First-principles data

Calculations on YAlO3 (R-3c) with r2SCAN meta-GGA yield a theoretical electronic band gap of 5.65 eV.
With DFT (PBEsol), we obtain for a sheet of Sn2GeMgO4 a hole effective mass (harmonic mean over directions) of 4.326 m₀.